DFT results

According to EAM (force field), orthorhombic Fe3Co4Ni5 (space group Pmm2, no. 25) (under biaxial strain of +0.5% in the (001) plane) has a volume of 11.2 Å³ per atom. At the PET-OMat-S (machine-learned potential) level, CaCd2SSe2 (space group Imm2) shows a volume of 30.4 Å³ per atom.